| Formula | Space group | System | Method | Remark | Result |
|---|---|---|---|---|---|
| pristine hexagonal La2O3(0001) | - | O atom (in OH; bonded to H, and to 2 La of the surface; accepting an H bond from O) of reacted H2O2 (split into 2 × OH (on La)), coverage 0.83 per nm² | PBEsol ΔSCF on r2SCAN+rVV10 geometries | not checked against measurements; other products may be lower; a little less sure, as it converged slowly | ΔEB(O 1s) relative to gas-phase H2O2 (O bonded to H and O) -5.71 eV |
| surface-fluorinated rutile SnO2(110) (4.7 F_t and 4.7 F_br per nm²) | - | O atom (in Cl2MoO2; bonded to Mo) of reacted MoO2Cl2 (turned into Cl2FMoO2 (with F from the slab, on F and Sn)), coverage 0.78 per nm² | HSE06 ΔSCF on r2SCAN+rVV10 geometries | not checked against measurements; other products may be lower | O 1s binding energy minus that of O bonded to Mo in gaseous MoO2Cl2 -0.42 eV |
| amorphous Hf0.5Zr0.5O2 on amorphous SiO2 | - | O atom (bonded to 1 H at 0.96 Å, 1 Si at 1.68 Å and 1 Hf at 2.24 Å; bonded to the added H; 1.6 Å into the amorphous SiO2 from the interface) at interstitial H (charge +1; 2.0 Å into the amorphous SiO2 from the interface) in a stack | PBEsol ΔSCF on HSE06 geometries | atoms' shifts narrowly missed their lab check; one small model of the interface; not converged with the cell's size | O 1s core-level shift relative to the same atom in the defect-free structure 3.39 eV; contribution of initial-state effects to the oxygen 1s XPS shift compared with the same atom without the defect 2.55 eV |
| amorphous phase of In-Ga-Zn-O with 1:3:2 cation stoichiometry | - | O atom (neighbours Ga at 1.85 Å (which has 4 O), Zn at 1.90 Å (4 O), Zn at 1.91 Å (4 O)), defect-free, quenched sample 6 | r2SCAN ΔSCF | not checked against measurements; a learned potential made the glass | O 1s core-level shift (CLS) from the mean O binding energy in the pristine film 0.26 eV |
| amorphous In-Zn oxide (In:Zn = 1:5) | - | O atom (neighbours Zn at 1.93 Å (which has 4 O), Zn at 1.97 Å (4 O), Zn at 1.98 Å (4 O), Zn at 2.04 Å (4 O)), defect-free, quenched sample 3 | r2SCAN ΔSCF | not checked against measurements; a learned potential made the glass | O 1s core-level shift (CLS) from the mean O binding energy in the pristine film 0.16 eV |
| amorphous HfO2 film on amorphous SiO2 | - | O atom (bonded to 3 Hf at 1.99 to 2.07 Å; 3.7 Å from the defect's centre; 3.3 Å into the amorphous HfO2 from the other interface) at an O vacancy (charge 0; 5.5 Å into the amorphous HfO2 from the interface) in a stack | HSE06 ΔSCF | atoms' shifts narrowly missed their lab check; one small model of the interface | O 1s core-level shift relative to the same atom in the defect-free structure -0.05 eV |
| a-SiO2-coated a-InGaZnO4 (model structure 2) | - | O atom (bonded to 2 Si at 1.61 to 1.62 Å with an angle of 138°; 3.1 Å from the defect's centre; 2.3 Å into the amorphous SiO2 from the interface) at an O vacancy with added F (charge +1; 0.5 Å into the amorphous SiO2 from the interface) in a stack | HSE06 ΔSCF | atoms' shifts narrowly missed their lab check; one small model of the interface; includes a wider rearrangement of the stack; includes this model's interface dipole | O 1s CLS vs. mean BE inside defect-free a-InGaZnO4 2.39 eV |
| amorphous phase of In-Ga-Zn-O with 2:1:3 cation stoichiometry | - | hydroxyl's O at interstitial H (charge -1; with two electrons trapped on metals) | LAK ΔSCF on r2SCAN geometries | a learned potential made the glass; without the cell's charged background, about 0.2 eV higher per unit of positive charge; most sites may ionize in a larger cell; some sites aren't minima in HSE06; most sites include a lasting rearrangement of the glass; most sites are probably less stable than at charge +1 | mean O 1s binding energy of 29 sites minus that of all O atoms in the defect-free film 1.05 eV; O 1s chemical shift with respect to the average O 1s binding energy in the defect-free film, lowest of 29 sites -0.04 eV; O 1s binding energy minus its mean over O atoms in the defect-free film, highest of 29 sites 2.04 eV; O 1s core-level binding energy shift relative to the O average in the defect-free film, averaged over the 5 sites bonded to 2 In and 1 Zn 0.95 eV; O 1s core-level binding energy shift relative to the O average in the defect-free film, averaged over the 6 sites bonded to 1 In and 2 Zn 1.33 eV; mean O 1s binding energy of the 4 sites bound to 3 Zn minus that of all O atoms in the defect-free film 0.99 eV |
| amorphous HfO2 film on amorphous InGaZnO4 | - | O atom (bonded to 1 H at 0.98 Å and 2 Hf at 2.09 to 2.31 Å; bonded to the added H; 4.1 Å into the amorphous HfO2 from the interface) at an O vacancy with added 2 H (charge +4; 5.3 Å into the amorphous HfO2 from the interface) in a stack | HSE06 ΔSCF | atoms' shifts narrowly missed their lab check; one small model of the interface; includes a wider rearrangement of the stack; the passivant doesn't stay bonded at the defect | O 1s core-level shift relative to the same atom in the defect-free structure 2.33 eV |
| m-phase ZrO2(010) film between TiN(001) contacts with 5.5 added oxygen atoms per square nanometer | - | O atom (bonded to 2 Zr at 1.99 to 2.18 Å and 1 La at 2.19 Å; bonded to the added La; 2.6 Å into the monoclinic ZrO2(010) from the electrode's outer plane) at La on Ti's site (0.6 Å outside the electrode's outer plane) in a stack | r2SCAN ΔSCF | atoms' shifts narrowly missed their lab check; one small model of the interface; the shift's zero is unsure by a few tenths of an eV | O 1s BE shift (zero at the mean line of defect-free monoclinic ZrO2(010), 3–5.5 Å from the metal) -0.71 eV |
| amorphous In-Zn oxide (In:Zn = 1:3) | - | O atom (neighbours Zn at 1.97 Å (which has 4 O), In at 2.04 Å (4 O), In at 2.10 Å (6 O); 2.36 Å from the defect) at interstitial H (charge -1; as H on metal; nearest metals Zn at 1.6 Å, Zn at 1.7 Å, Zn at 2.0 Å, Zn at 2.6 Å and Zn at 3.4 Å) | HSE06 ΔSCF on r2SCAN geometries | not checked against measurements; a learned potential made the glass; usually not the lowest form at this charge; without the cell's charged background, about 0.2 eV higher per unit of positive charge | O 1s core-level shift (CLS) from the mean O binding energy in the pristine film -0.49 eV |
| adsorbate-free Ta (110) facet | - | O atom (bonded to 3 Ta of the surface; one of 3 alike) of reacted O3 (split into 3 × O (on Ta)), coverage 0.81 per nm² | RPBE ΔSCF on r2SCAN+rVV10 geometries | not checked against measurements; other products may be lower | O 1s XPS BE shift (ref. O bonded to O in O3 gas, adsorbate-free surface WF added) -6.35 eV |
| amorphous In-Ga-O with In:Ga = 3:1 | - | O atom (of a hydroxyl; neighbours Ga at 1.88 Å (which has 5 O), In at 2.16 Å (6 O), In at 2.63 Å (6 O); H at 0.991 Å; 0.99 Å from the defect) at interstitial H (charge -1; as a hydroxyl; nearest metals Ga at 2.3 Å, Ga at 2.4 Å, In at 2.8 Å, In at 3.0 Å and In at 3.1 Å) | LAK ΔSCF on r2SCAN geometries | a learned potential made the glass; it may ionize in a larger cell; metals trap two of the electrons, and in HSE06 such forms are almost never as stable as charge +1; without the cell's charged background, about 0.2 eV higher per unit of positive charge | O 1s core-level shift (CLS) from the mean O binding energy in the pristine film 1.11 eV |
| amorphous phase of In-Ga-Zn-O with 5:1:3 cation stoichiometry | - | O atom (neighbours Zn at 2.02 Å (which has 3 O), Zn at 2.04 Å (4 O), In at 2.12 Å (5 O), In at 2.18 Å (5 O); 2.82 Å from the defect) at an O vacancy holding one H (charge +1; as H on metal; the missing O was bonded to 2 In and 2 Zn; nearest metals In at 1.9 Å, Zn at 2.0 Å, Zn at 2.4 Å, In at 2.6 Å and Ga at 3.5 Å) | LAK ΔSCF on r2SCAN geometries | not checked against measurements; a learned potential made the glass; without the cell's charged background, about 0.2 eV higher per unit of positive charge | O 1s core-level shift (CLS) from the mean O binding energy in the pristine film 0.43 eV |
| bixbyite In2O3 | Ia-3 | nitrogen-for-oxygen substitution next to a titanium-for-indium substitution, charge +2, on the In site with 6 O at 2.13 to 2.23 Å, atom: O with 1 N at 1.51 Å, 1 Ti at 1.99 Å and 2 In at 2.46 to 2.48 Å, 1.5 Å from the defect | PBEsol ΔSCF on r2SCAN geometries | such values missed their lab check | O 1s core-level shift relative to the perfect crystal 2.46 eV |
| monoclinic HfO2 | - | lanthanum-for-hafnium substitution next to copper in an interstitial position, charge -2, atom: O with 1 Cu at 2.00 Å, 2 Hf at 2.07 to 2.13 Å, 1 La at 2.43 Å and 1 O at 2.59 Å, 2.0 Å from the defect | r2SCAN ΔSCF | such values missed their lab check | ΔEB(O 1s) relative to the same site in the perfect lattice -0.96 eV; O 1s core-level shift with respect to the site-averaged pristine bulk value -1.21 eV; O 1s BE shift due to initial-state effects, relative to the same lattice site in the pristine bulk -0.46 eV; final-state contribution to the O 1s core-level shift relative to the same site in the perfect crystal -0.50 eV |
| amorphous phase of In-Ga-Zn-O with 1:1:2 cation stoichiometry | - | O atom (of a hydroxyl; neighbours Ga at 1.90 Å (which has 4 O), In at 2.22 Å (6 O), In at 2.47 Å (6 O); H at 1.038 Å; 1.04 Å from the defect) at interstitial H (charge -1; as a hydroxyl; nearest metals Ga at 2.3 Å, Ga at 2.4 Å, In at 2.8 Å, In at 2.8 Å and Zn at 2.9 Å) | r2SCAN ΔSCF | a learned potential made the glass; it may ionize in a larger cell; metals trap two of the electrons, and in HSE06 such forms are almost never as stable as charge +1; includes a lasting rearrangement of the glass; without the cell's charged background, about 0.2 eV higher per unit of positive charge | O 1s core-level shift (CLS) from the mean O binding energy in the pristine film 1.28 eV |
| HfO2/SiO2 (IL)/Si(110) | - | O atom (bonded to 1 Si at 1.64 Å and 2 Hf at 2.14 to 2.20 Å; 2.4 Å from the defect's centre; 0.6 Å into the amorphous SiO2 from the SiO2/HfO2 interface nearest the channel's upper face) at an O vacancy (charge 0; 1.5 Å into the amorphous HfO2 from the SiO2/HfO2 interface nearest the channel's upper face) in a stack | HSE06 ΔSCF | atoms' shifts narrowly missed their lab check; one small model of the interface | O 1s BE shift vs. the mean BE inside defect-free a-SiO2 on the channel's top surface -0.21 eV |
| amorphous phase of In-Ga-Zn-O with 10:1:1 cation stoichiometry | - | O atom (neighbours Zn at 1.95 Å (which has 4 O), In at 2.18 Å (5 O), In at 2.20 Å (4 O), In at 2.20 Å (5 O); 2.47 Å from the defect) at interstitial H (charge -1; as H on metal; nearest metals In at 1.9 Å, In at 2.0 Å, Zn at 2.5 Å, In at 3.0 Å and In at 3.6 Å) | r2SCAN ΔSCF | not checked against measurements; a learned potential made the glass; usually not the lowest form at this charge; without the cell's charged background, about 0.2 eV higher per unit of positive charge | O 1s core-level shift (CLS) from the mean O binding energy in the pristine film -0.24 eV |
| bare CoSi2(111), ending in a Si-Co-Si trilayer | - | O atom (in O3Ru; bonded to Ru, and to Si of the surface; O-Ru 2.10 Å, O-surface Si 1.58 Å) of reacted RuO4 (split into O3Ru (on Co and Si) and O (on Co and Si)), coverage 0.91 per nm² | r2SCAN ΔSCF on r2SCAN+rVV10 geometries | not checked against measurements; other products may be lower | O 1s BE shift (after adding the work function of the surface without adsorbates, reference: O attached to Ru in RuO4 vapor) -5.14 eV; O 1s BE shift, initial-state part (adsorbate-free surface WF added, reference: O bonded to Ru in gas-phase RuO4) -2.87 eV; electronic relaxation part of the work-function-corrected oxygen 1s XPS shift vs. O attached to Ru in RuO4 vapour (Φ of the adsorbate-free surface added) -2.27 eV |
| Al2O3/Si(001) | - | O atom (bonded to 3 Al at 1.76 to 1.99 Å; 2.4 Å from the defect's centre; 5.1 Å into the amorphous Al2O3 from the interface) at an O vacancy (charge 0; 6.7 Å into the amorphous Al2O3 from the interface) in a stack | PBEsol ΔSCF on HSE06 geometries | atoms' shifts narrowly missed their lab check; one small model of the interface; includes a wider rearrangement of the stack | O 1s core-level shift relative to the same atom in the defect-free structure 0.02 eV; contribution of initial-state effects to the oxygen 1s XPS shift compared with the same atom without the defect 0.08 eV; core-hole screening contribution to the O 1s shift with respect to the same atom in the absence of the defect -0.06 eV |
| amorphous In-Ga-Zn oxide (In:Ga:Zn = 1:1:4) | - | O atom (neighbours Zn at 1.95 Å (which has 4 O), In at 2.12 Å (4 O), In at 2.15 Å (4 O), Zn at 2.26 Å (4 O); 2.56 Å from the defect) at an O vacancy (charge 0; the missing O was bonded to 1 In, 1 Ga and 2 Zn; nearest metals Ga at 1.6 Å, Zn at 1.7 Å, In at 2.1 Å, Zn at 2.6 Å and Ga at 3.3 Å) | LAK ΔSCF on r2SCAN geometries | not checked against measurements; a learned potential made the glass | O 1s core-level shift (CLS) from the mean O binding energy in the pristine film 0.65 eV |
| amorphous HfO2 film on amorphous In3GaZn2O8 | - | O atom (bonded to 4 Hf at 2.03 to 2.32 Å; 2.5 Å from the defect's centre; 3.3 Å into the amorphous HfO2 from the interface) at an O vacancy (charge 0; 4.4 Å into the amorphous HfO2 from the interface) in a stack | HSE06 ΔSCF | atoms' shifts narrowly missed their lab check; one small model of the interface | O 1s CLS vs. mean BE inside defect-free a-HfO2 0.02 eV |
| polar-face SiO2/4H-SiC interface model 4 | - | O atom (bonded to 2 Si at 1.64 to 1.66 Å with an angle of 129°; 4.9 Å from the defect's centre; 1.0 Å into the amorphous SiO2 from the interface at the Si face (0001) of 4H-SiC) at a regular C-C bond with added 2 H (charge 0; 0.6 Å into the 4H-SiC from the interface at the Si face (0001) of 4H-SiC) in a stack | HSE06 ΔSCF | atoms' shifts narrowly missed their lab check; one small model of the interface; the named bond stays whole, and another breaks | O 1s CLS vs. mean BE inside defect-free a-SiO2 -0.77 eV |